With HSE, we obtain for FePd$_3$ (No. 139) a calculated band gap of 0.00 eV. When FePd3 (Pm-3m) is measured, the band gap is 0 eV (a metal, no gap).

Calculations on rhombohedral Lu$_6$MoO$_{12}$ (cell parameters taken from Y$_6$MoO$_{12}$) with HSE yield a calculated band gap of 3.72 eV.

With GGA-PBEsol, we obtain for GeSi$_{10}$Sn (No. 156) a calculated band gap of 0.00 eV.

With HSE03, we obtain for C$_2$CuN$_2$Se$_2$ (No. 12) (at p = 2 GPa) a calculated band gap of 0.00 eV.

With HSE03, we obtain for GaGe$_2$Ir$_3$ (No. 191) (cell parameters taken from Co$_3$GaGe$_2$) a calculated band gap of 0.00 eV.

With AM05, we obtain for Hg$_3$Mg$_3$SSe$_5$ (No. 156) (remark: doubtful: the gap is so narrow that the bands may be crossed or inverted) a calculated band gap of 0.02 eV.

With rev-vdW-DF2, we obtain for tungsten(VI) chloride (WCl$_6$) (No. 148) (shear strain of +2.25% between the [1$\bar{1}$00] and [11$\bar{2}$0] directions) a calculated band gap of 1.56 eV.

Calculations on IrMnPt$_6$ (No. 139) (biaxially strained by +2.4% in the (001) plane) with PBEsol+DMFT yield a calculated band gap of 0.00 eV.

With HSE, we obtain for Ag$_2$AuNi (No. 123) (at p = 3 GPa) a calculated band gap of 0.00 eV.

Calculations on dimercury difluoride (HgF) (No. 139) (at p = 1.5 GPa) with evGW0@PBEsol yield a calculated band gap of 3.02 eV.

With DSH, we obtain for C$_5$H$_3$BrN$_2$Se$_2$ (No. 1) (at p = 4 GPa) a calculated band gap of 3.60 eV.

Calculations on InKO$_2$ (No. 166) (cell parameters taken from KPrO$_2$) with HSE yield a calculated band gap of 2.56 eV.